First-principles data

| compound | symmetry | measured | theory | calculated minimum direct energy gap [eV] | density [g/cc] | E$_{compound}$ − E$_{competing}$ phases [meV per atom] |
|---|---|---|---|---|---|---|
| cadmium metagermanate | C2/c | density = 5.7 g/cm³ (diopside type, direct density measurement) | HSE | 3.47 | 5.88 | 1 |